Simulation summary

Si3Ge3N8 (Cc); LDA (remark: doubtful: it includes the strain energy of another functional's geometry); energy of mixing ΔE_mix (reference states: Si3N4 and Ge3N4, both in space group P31c): -3.059 meV per atom